Calculated properties

Q: What does r²SCAN give for the (101) surface of MgAg6Al3 in P21/m?
A: The surface formation energy is 0.86 J m-2.

Task: estimate the r²SCAN result for the (012) surface of orthorhombic Cs2AgTaSe4 in Fddd, orthorhombic.
Answer: surface formation energy 0.17 J m-2

Q: What does r²SCAN give for the (10-1) surface of CoNi3Ge4 in Pm?
A: The surface formation energy is 1.60 J m-2.

Q: What does PBEsol give for Sr3CuZr4(AsO4)8 in P1?
A: The formation energy per atom is -2.06 eV atom⁻¹.

Q: What does r²SCAN give for tetragonal CaLaAlO4 in I4mm, tetragonal?
A: The formation energy per atom is -3.47 eV atom⁻¹.

Q: What does r²SCAN give for TaV2W2Si10 in I4/mmm?
A: The calculated E_gap is 0.00 eV.

Q: What does r²SCAN give for SrNi2Pt3 in P6/mmm?
A: The bulk modulus is 154 GPa.

Q: What does r²SCAN give for FeGa2Al6 in P4/nbm?
A: The modulus of rigidity (G) is 39 GPa and the tensile modulus is 102 GPa.

Q: What does r²SCAN give for cubic LiPd6Pb in Fm-3m, cubic?
A: The formation energy per atom is -0.27 eV atom⁻¹.

Q: What does r2SCAN+rVV10 give for tetragonal LiHg2AlSe4 in I-4, tetragonal?
A: The calculated smallest valence-to-conduction band separation at the same k-point is 1.36 eV.

Task: estimate the r2SCAN's bands fitted to HSE06's (with spin-orbit coupling) result for tetragonal In2SbP in I-42d, tetragonal (temperature: 300, bands: hse06, carriers: electrons, doping: 19).
Answer: HSE06+SOC band gap of the bands used 0.60 eV

Task: estimate the r²SCAN result for the (102) surface of Ni3RuGe2 in Pmc21.
Answer: r2SCAN-calculated energy of nondissociative adsorption of H2S -0.94 eV